We ran r²SCAN+rVV10 on the reaction Al* + 3 HCOOH(g) → Al vacancy holding 3 H + Al(HCOO)3(g) at a top Al atom (originally bonded to 3 O) on clean amorphous Al2O3 surface (1.11 nm² cell) (remark: this method missed its lab check on which materials etch; one patch of a glass that a learned potential made) and found that its overall ΔE per removed atom is -2.95 eV.

We ran HSE06-D3(BJ)//r²SCAN+rVV10 on the reaction Zr* + 4 F* + 4 SiCl4(g) → ZrCl4(g) + 4 SiFCl3(g) at the added Zr atom (originally bonded to 6 F) on β-ZrF4(100) with one added ZrF4 unit (1.54 nm² cell) (remark: r2SCAN+rVV10 missed its lab check on which materials etch) and found that its overall ΔE per removed atom is 0.45 eV.

We ran r²SCAN+rVV10 on the reaction Al* + 3 F* + HCl(g) → Al vacancy + AlF2Cl(g) + HF(g) at a top Al atom (originally bonded to 5 F) on (11-20)-oriented α-AlF3 (1.39 nm² cell) (remark: this method missed its lab check on which materials etch) and found that its overall ΔE per removed atom is 4.49 eV.

We ran ωB97M-V//r²SCAN+rVV10 on the reaction Hf* + 4 Cl* + Htfac(g) → Hf vacancy + HfCl3(tfac)(g) + HCl(g) (tfac = trifluoroacetylacetonate) at a top Hf atom (originally bonded to 4 O and 3 Cl) on m-HfO2(-111) chlorinated to 9.2 Cl per nm² (1.31 nm² cell) (remark: r2SCAN+rVV10 missed its lab check on which materials etch; includes the strain of a crowded layer; may include a rearrangement of the surface) and found that its overall ΔE per removed atom is 1.38 eV.